First-principles data

crystal	theory	remark	thermodynamic threshold (T = 0 K) [eV]
the gas-phase ion-pair formation e⁻ + SiMe(NH2) → SiMe⁺ + NH2⁻ + e⁻	r²SCAN-D4//ωB97X-D3(BJ)	not checked against measurements	10.96
dissociative attachment process e + AlH(NH2)2 → H⁻ + Al(NH2)2 in the gas phase	B2GP-PLYP-D3(BJ)//ωB97X-D3(BJ)	not checked against measurements	3.13